Simulation summary

Hf4S3Se5 in Pm, neutral Se vacancy (site 2 of 5), 24-atom cell by HSEsol (remark: doubtful: the moment doesn't fit the electron count, so bands are partly filled on this k-mesh) => theoretical largest eigenvalue gap in the neighborhood of the Fermi level 0.423 eV, theoretical occupied-unoccupied gap 0.000 eV, M$_{tot}$ per cell 1.5 μ_B, largest on-site spin moment 0.208 μ_B
Sc$_4$FeIn$_3$ in P4/mmm by r²SCAN (remark: doubtful) => magnetic moment per atom 0.06 Bohr magnetons per atom
1T-SiTe$_2$ by PBEsol+D3(BJ) (remark: doubtful) => N(E) within ~0.4 eV of E$_F$ 0.429 states/eV per atom
NbSn$_2$S$_6$ in P$\bar{3}$1m by r²SCAN+D3(BJ) => average volume per atom 22.5 A^3/atom